First-principles data

CsTlMgBr6 (#149) / r2SCAN+rVV10 / absolute value of eQV_zz/h at the bromine nucleus 181 MHz / highest nuclear quadrupole resonance frequency of bromine 98.1 MHz
Ba3Ir4Ge16 (#139) / r2SCAN / NN Ge–Ge separation 2.49 Å / nearest-neighbour Ir–Ge distance 2.49 Å / nearest-neighbour Ba–Ge distance 3.49 Å
Mn2CoNi2PtAl2 (#115) / r2SCAN / imaginary part of the interband dielectric function at 0.5 eV 34 / imaginary part of the interband dielectric function at 0.75 eV 16 / imaginary part of the interband dielectric function at 1 eV 11 / imaginary part of the interband dielectric function at 1.25 eV 9.6 / imaginary part of the interband dielectric function at 1.5 eV 9.3 / imaginary part of the interband dielectric function at 2 eV 13
LiBa4Bi3O12 (#229) / r2SCAN / V/N 15.4 Å³ per atom